Calculated properties

[r2SCAN+rVV10] Ba-In-Sn-Bi compound Ba2In2SnBi4 (C2/m): L* value = 79, redness (a*) = -1, CIELAB b* = 3, chroma C* = 3
[r²SCAN] Sr-Au-Sn compound SrAu2Sn3 (C2/m): L* value = 80, redness (a*) = 1, CIELAB b* = 1, chroma C* = 1
[r²SCAN] lanthanum titanium nitride (La4TiN5) (I4): L* value = 56, redness (a*) = -1, CIELAB b* = -4, chroma C* = 4
[r²SCAN] B2N3Ni2Sc3 (I4/mmm): L* value = 63, redness (a*) = -5, CIELAB b* = -2, chroma C* = 5